Simulation summary

Within r²SCAN, SrIn₂F₆ (C2/c) is found to have a mean atoms-in-molecules (AIM) charge on Sr of 1.73 e, a mean atoms-in-molecules (AIM) charge on In of 1.53 e and a mean atoms-in-molecules (AIM) charge on F of -0.80 e.
Within r²SCAN, Ga2AlCrS6 (C2/c) is found to have an effective mass of electrons at an angle of 27° to the normal of the ab plane of 3.3 m0, an electron effective mass along [101̄] of 4.4 m0 and a conduction-band effective mass along b of 6.9 m0.
ScCu3Zn9 (C2/m) was studied in r²SCAN, where its interband part of Im ε(ω) at a photon energy of 3 eV equals 18 and its interband part of Im ε(ω) at a photon energy of 5 eV equals 5.3.
BaAu2GaSn (I-4m2) was studied in r²SCAN, where its NN Au–Ga separation equals 2.74 Å, its NN Au–Sn separation equals 2.74 Å and its NN Ba–Au separation equals 3.60 Å.